Task: estimate the r2SCAN ΔSCF on r2SCAN+rVV10 geometries result for a surface O atom (bonded to H and Si, and to Al of the adsorbate; donating an H bond to O; 0.1 Å below the adsorbate-free surface's top heavy atom) beside the adsorbed product of the step O-SiMe3* + AlMe3 → O-AlMe2* + SiMe4 (earlier: SiMe3(NMe2) binds at O-H and loses NMe2 as HNMe2) on α-cristobalite SiO2(101) with 4.9 single silanols per nm² (coverage 0.61 per nm²) (remark: its lab check passed, but had no case like this; the product may have lower forms).
Answer: core-level O 1s binding energy (from the vacuum level of the adsorbate-free surface, calibrated to one measured line) 539.77 eV, core-level O 1s binding-energy shift (relative to the substrate's own line) 1.80 eV, initial-state part of the O 1s shift (relative to the substrate's own line) 1.51 eV and final-state (screening) part of the O 1s shift (relative to the substrate's own line) 0.29 eV